DFT results

r2SCAN molecular dynamics gives one impact of a neutral 50 eV Ar atom on monoclinic HfO2(-111) after fluorination to a coverage of 18.3 F/nm² (incident along the normal, aimed at a point 0.1 Å from the middle of the widest gap between the top atoms, on a line that passes 1.73 Å from F 1.0 Å above the top and 1.85 Å from F 0.3 Å above the top, slab at 0 K) (remark: not checked against measurements; one trajectory, not a mean) an outgoing kinetic energy of the scattered argon projectile of 14.20 eV, an E_out/Ein for reflected Ar of 28.4 %, an Ar reflection angle (from the surface normal) of 21 degrees and a scattering angle θ of reflected argon (from the direction of incidence) of 159 degrees.
r2SCAN molecular dynamics predicts that one impact of a neutral 14 eV Ar atom on graphite(0001) (incident at 60° from the normal, on a line that passes 1.62 Å from C at the top and 0.99 Å from C at the top, slab at 0 K) (remark: not checked against measurements; one trajectory, not a mean) has an outgoing kinetic energy of the scattered argon projectile of 9.45 eV, an E_out/Ein for reflected Ar of 67.5 %, an Ar reflection angle (from the surface normal) of 67 degrees and a scattering angle θ of reflected argon (from the direction of incidence) of 53 degrees.
r2SCAN molecular dynamics gives one impact of a neutral 15 eV Ar atom on amorphous SiO2 with 1.4 free OH per nm² (incident along the normal, aimed at a point 0.1 Å from the middle of the widest gap between the top atoms, on a line that passes 0.78 Å from O 3.4 Å below the top and 1.48 Å from Si 3.7 Å below the top, slab at 0 K) (remark: not checked against measurements; the total energy wasn't well conserved; one trajectory, not a mean; a learned potential made the glass) an outgoing kinetic energy of the scattered argon projectile of 1.92 eV and an E_out/Ein for reflected Ar of 12.8 %.
r2SCAN molecular dynamics predicts that one impact of a neutral 15 eV Ar atom on Si(100)-(2×1), with one Cl on each dimer atom (incident along the normal, aimed at a point 0.1 Å from the highest Si atom, on a line that passes 0.75 Å from Cl 1.9 Å above the top and 0.10 Å from Si at the top, slab at 0 K) (remark: not checked against measurements; one trajectory, not a mean) has an outgoing kinetic energy of the scattered argon projectile of 0.13 eV, an E_out/Ein for reflected Ar of 0.9 %, an Ar reflection angle (from the surface normal) of 11 degrees and a scattering angle θ of reflected argon (from the direction of incidence) of 169 degrees.